{"formula": "ReB2-type RuB2(10-10) surface", "sg": "No. 194", "xc": "PET-MAD, on structures that it relaxed and DFT didn't", "remark": "on (10−10), next to Ru", "MLIP activation barrier E_a for dissociation of adsorbed H2 at MLIP-optimized geometries [eV]": 0.01, "energy of the H2 dissociation transition state, optimised and evaluated with a machine-learned interatomic potential [eV]": -0.60, "E_ads(dissociated H2, adjacent fragments, MLIP//MLIP) [eV]": -0.72}
{"formula": "CoGa2(100) surface", "sg": "No. 123", "xc": "PET-MAD, on structures that it relaxed and DFT didn't", "remark": "on (100), nearest to Co", "MLIP activation barrier E_a for dissociation of adsorbed H2 at MLIP-optimized geometries [eV]": 0.02, "energy of the H2 dissociation transition state, optimised and evaluated with a machine-learned interatomic potential [eV]": -0.09, "E_ads(dissociated H2, adjacent fragments, MLIP//MLIP) [eV]": -0.41}